Within r2SCAN+rVV10, monoclinic (P21/c) Hf0.5Zr0.5O2 with C on 6.25% of the cation sites (stress-free, one quasi-random Hf15Zr15C2O64 cell) (remark: not checked against measurements) is found to have a mean optical permittivity of 4.56.
vacancy-compensated Cr-doped Pca2₁ Hf0.5Zr0.5O2, Cr on 18.8% of cation sites and vacancies on 4.69% of O sites (stress-free, one quasi-random Hf13Zr13Cr6O61 cell) was studied in DFT-LDA (remark: not checked against measurements), where its mean optical permittivity equals 5.78.
Within HSE, vacancy-compensated Lu-doped Pca2₁ Hf0.5Zr0.5O2, Lu on 18.8% of cation sites and vacancies on 4.69% of O sites (stress-free, one quasi-random Hf13Zr13Lu6O61 cell) (remark: not checked against measurements; the polar phase is strongly distorted) is found to have a mean optical permittivity of 4.35.
Within HSE, monoclinic (P21/c) ZrO2 with Gd on 6.25% of the cation sites and F on 3.12% of the anion sites (stress-free, one quasi-random Zr30Gd2O62F2 cell) (remark: not checked against measurements) is found to have a mean optical permittivity of 4.42.
tetragonal (P42/nmc) Hf0.5Zr0.5O2 with Al on 6.25% of the cation sites and Ta on 6.25% of the cation sites (clamped to the polar phase's (001) plane at -2% biaxial strain, in its own lowest orientation, one quasi-random Hf14Zr14Al2Ta2O64 cell) was studied in r2SCAN+rVV10 (remark: not checked against measurements; the tetragonal cell is distorted, and is tetragonal only on average), where its mean optical permittivity equals 4.81.
Within GGA-PBEsol, t-phase (P42/nmc) Hf0.5Zr0.5O2 with Al and Ga dopants on 6.25% and 6.25% of the cation sites and compensating vacancies on 3.12% of the O sublattice (stress-free, one quasi-random Hf14Zr14Al2Ga2O62 cell) (remark: not checked against measurements; the tetragonal cell is distorted, and is tetragonal only on average) is found to have a mean optical permittivity of 5.07.
t-HfO2 (P42/nmc) with 6.25% N on the anion sites and 3.12% compensating O vacancies (per O site) (stress-free, Hf32O58N4 cell) was studied in DFT-LDA (remark: not checked against measurements; the tetragonal cell is distorted, and is tetragonal only on average), where its mean optical permittivity equals 5.37.
t-phase Hf0.5Zr0.5O2 (P42/nmc) with 6.25% Ca (cation-site basis) and 3.12% compensating O vacancies (O-site basis) (clamped to the polar phase's (111) plane at -2% biaxial strain, in its own lowest orientation, one quasi-random Hf15Zr15Ca2O62 cell) was studied in r²SCAN (remark: not checked against measurements; the tetragonal cell is distorted, and is tetragonal only on average), where its mean optical permittivity equals 4.75.